Simulation summary

r²SCAN gives KTlF4 (P21/m) a total magnetic moment per atom of 0.00 μ_B/atom.

r²SCAN+U predicts that ZnFeSn2O6 (P1) (remark: the magnetic order is undecided) has a total magnetic moment per atom of 0.00 μ_B/atom.

GGA-PBE predicts that Cs2KAlSb2 (Ibam) has a total magnetic moment per atom of 0.00 μ_B/atom.

r²SCAN+U predicts that iron oxide (FeO) (I4/mmm) has a total magnetic moment per atom of 0.00 μ_B/atom.

r²SCAN+rVV10 gives cesium potassium cadmium chloride (Cs2KCdCl5) (Pmc2_1) a total magnetic moment per atom of 0.00 μ_B/atom.

r²SCAN+rVV10 gives TiPO3F3 (P2_1/c) a total magnetic moment per atom of 0.00 μ_B/atom.

r²SCAN+rVV10 gives potassium gold arsenide (K5AuAs2) (P6_3/mmc) a total magnetic moment per atom of 0.00 μ_B/atom.

vdW-DF-cx gives NaTaNbSe4 (P3m1) a total magnetic moment per atom of 0.00 μ_B/atom.

r²SCAN predicts that ruthenium iridium beryllium silicide (Ru2Ir3Be4Si) (R-3m) has a total magnetic moment per atom of 0.00 μ_B/atom.

r²SCAN predicts that FeGeN2 (Pna21) has a total magnetic moment per atom of 0.00 μ_B/atom.

r²SCAN gives cesium zirconium oxide (Cs2ZrO3) (Cmcm) a total magnetic moment per atom of 0.00 μ_B/atom.

r²SCAN+U predicts that manganese iron technetium oxide (MnFe2TcO6) (Pc) has a total magnetic moment per atom of 0.00 μ_B/atom.

r²SCAN predicts that SrMg3Ir2 intermetallic (P6/mmm) has a total magnetic moment per atom of 0.00 μ_B/atom.

r²SCAN+rVV10 gives potassium sodium copper telluride (KNa2Cu3Te3) (P-6m2) a total magnetic moment per atom of 0.00 μ_B/atom.

r²SCAN+U predicts that cobalt fluoride (CoF3) (P4_2/mnm) has a total magnetic moment per atom of 0.00 μ_B/atom.

r²SCAN predicts that LaMoN3H2 (P4mm) (remark: the magnetic order is undecided) has a total magnetic moment per atom of 0.05 μ_B/atom.

r²SCAN predicts that V2BeB (Amm2) has a total magnetic moment per atom of 0.00 μ_B/atom.

r²SCAN gives vanadium osmium phosphide (VOsP) (Pnma) a total magnetic moment per atom of 0.00 μ_B/atom.

r²SCAN+rVV10 predicts that barium beryllium telluride (BaBe3Te4) (Ama2) has a total magnetic moment per atom of 0.00 μ_B/atom.

r²SCAN gives scandium tantalum carbide (ScTa2C2) (R-3m) a total magnetic moment per atom of 0.00 μ_B/atom.

r²SCAN+D4 predicts that Si2IBr4 (P-1) has a total magnetic moment per atom of 0.00 μ_B/atom.

r²SCAN+rVV10 predicts that magnesium indium bromide (MgInBr3) (Pm-3m) has a total magnetic moment per atom of 0.00 μ_B/atom.

r²SCAN+rVV10 predicts that TlAl2O2(AsO4) (I-4) has a total magnetic moment per atom of 0.00 μ_B/atom.

GGA-PBE gives Zr4W3 intermetallic (P6/mmm) a total magnetic moment per atom of 0.00 μ_B/atom.